Within r2SCAN, the (100) facet of BaLa2O4 [Cmce] is found to have a surface energy of 0.4 J/m2.

The (20-23) facet of ScCrC2 [P63/mmc] was studied in r2SCAN, where its surface energy equals 2.2 J/m2.